[r2SCAN meta-GGA] Pb₈S₅SeTe₂ (P2/m), ε_[001] = +1.5%, uniaxial: V/N = 29.1 A^3/atom